DFT results

GGA-PBE run on Hf3C2N (I4/mmm, tetragonal) (remark: doubtful: it includes the strain energy of another functional's geometry) finished: enthalpy of formation = -1.31 eV/atom
r²SCAN run on SrAl4O7 (strontium dialuminate) (C2/c, monoclinic), neutral oxygen self-interstitial, simulation box of 24 atoms finished: calculated widest gap in the density of states around EF = 3.751 eV, calculated highest occupied to lowest unoccupied eigenvalue gap = 3.751 eV [lab value: SrAl4O7 (C2/c): optical gap = 5.11 eV (powder, doped with 15% Dy3+, combustion synthesis, UV absorption)]
r²SCAN run on HfFeSi (Pnma), (010) surface, 3.9 Å film (remark: doubtful: it includes the strain energy of another functional's geometry) finished: surface energy σ = 2.76 J/m^2
GGA-PBEsol run on rock-salt zirconium nitride, neutral nitrogen vacancy, simulation box of 32 atoms finished: mean radial shift ⟨Δr⟩ of the defect's first neighbours (negative if inward) = 0.051 Å, maximum host-atom displacement = 0.051 Å
MACE-MPA-0+D3(BJ) (machine-learned potential) run on zinc-blende GeC (F-43m) finished: longitudinal wave speed cL in a polycrystal = 7.525 km s⁻¹, transverse acoustic velocity vT in polycrystalline form = 4.391 km s⁻¹, Debye temperature from elastic constants = 631.3 K
GGA-PBEsol run on LuYOsAg (F-43m), (110) surface, 9.7 Å film finished: near-Fermi-level density of states (DOS, window half-width ≈ 0.2 eV) = 0.649 states/eV per atom
GGA-PBEsol run on WMoNi4 (C2/m, monoclinic), (1 0 0)-oriented surface, 3.8 Å thin film finished: mean distance to the closest neighbouring atom = 2.553 Å, separation of the film's two opposite outermost atomic planes = 2.556 Å, shortest nearest-neighbor distance = 2.547 Å
revPBE run on Fe4Co (C2/c), (001) surface, 8.8 Å film (remark: doubtful) finished: calculated band gap = 0.00 eV
GGA-PBEsol run on Sr4As2O (I4/mmm), Te substituting for As, 1 in 10 finished: energy of substitution = -0.07 eV
Stillinger-Weber (force field) run on CdZn4STe4 (Imm2, orthorhombic) (remark: without LO-TO splitting) finished: highest optical phonon frequency at Γ = 416 cm^-1
GGA-PBE run on Ge3Si (R3m, rhombohedral), (11-20)-oriented surface, H-terminated 7.9 Å slab finished: IP = 4.37 eV
revPBE run on rock-salt HfN (Fm-3m), (001) surface, 4.5 Å film (remark: doubtful: it includes the strain energy of another functional's geometry) finished: surface energy σ = 1.33 J/m^2